DFT results

[PBEsol+SOC] BaMoO4 (barium molybdate(VI)) (space group C2/c), Ge-for-Mo substitution, 1 in 4: net μ_spin per cell = 1.999 μ_B, maximum site-projected spin moment = 0.470 μ_B, maximum on-site orbital magnetic moment (absolute value) = 0.002 μ_B
[vdW-DF-cx] Hf2WIrO8 (space group Cmmm), neutral B interstitial, 24-atom cell (remark: doubtful): net μ_spin per cell = 0.011 μ_B, maximum site-projected spin moment = 0.004 μ_B